Computed values

Pt₃PdCoNiSi₃Ge₃ (P1, no. 1), (2,2) superlattice by MACE-MPA-0 (machine-learned potential) -> compression modulus 146 GPa